Simulation summary

Formula; Symmetry; Functional; Transverse acoustic velocity v_T in polycrystalline form [km/s]; Debye temperature from elastic constants [K]
Cd4HgS3Se2; #44; PBEsol; 1.690; 191.1